DFT results

ordinary Ge-Ge bond near the interface between GeO2 and Ge(001) (model 2), 0.3 Å into the Ge from interface 1, at a site bonded to 3 Ge + 1 O / HISS (remark: one site in one model; one charge is only metastable; the same calculation in HSE06 missed its lab check) / ε(+2/0) − E_VBM, Ge -0.90 eV